When the initial uptake of bis(ethylbenzene)molybdenum with no inhibitor on pair of bare Ru(0001) and, as its reference, amorphous SiO2 with 4.1 OH/nm² (10 Pa precursor partial pressure) is calculated with transition-state theory on optB88-vdW//r²SCAN+rVV10 (no better than guessing on published processes) (remark: r2SCAN+rVV10 missed its lab check on sticking probabilities; first steps on ideal surfaces, not a film's selectivity; one patch of a glass that a learned potential made; the limits are for a further step that takes 1 s or no time; the slab has a lower form; this approach missed its lab check on selectivity; uptake on Ru(0001) may be too high; uptake on SiO2 is rough), the log10 uptake-rate ratio, Ru(0001) over SiO2, at 150 °C (lower bound) is 0.0, the log10 uptake-rate ratio, Ru(0001) over SiO2, at 250 °C (lower bound) is 2.0, the log10 uptake-rate ratio, Ru(0001) over SiO2, at 350 °C (lower bound) is 2.6, the upper limit of log10 of the uptake rate on Ru(0001) over that on SiO2 at 150 °C is 3.2, the upper limit of log10 of the uptake rate on Ru(0001) over that on SiO2 at 250 °C is 6.3 and the upper limit of log10 of the uptake rate on Ru(0001) over that on SiO2 at 350 °C is 8.4.